We ran r²SCAN on AgCuCdGaS$_{4}$ in No. 82 and found that its bulk modulus is 68 GPa.
When Ti$_{3}$MoC$_{4}$ in No. 194 is calculated with r²SCAN, the volume is 10.1 Å³/atom.
When the (1 0 0) face of orthorhombic antiperovskite Sr$_{3}$SiO is calculated with r²SCAN, the surface energy is 0.64 J/m2.
We ran r2SCAN+rVV10 on W$_{3}$TeSe$_{5}$ in No. 8 and found that its volume is 21.7 Å³/atom.